First-principles data

HSE06+D3 gives hexagonal K5SbTe (P63/mmc) a calculated band-gap energy of 1.3 eV.
HSE06 hybrid DFT gives LiBS2 (Pna21) a calculated band-gap energy of 4.4 eV.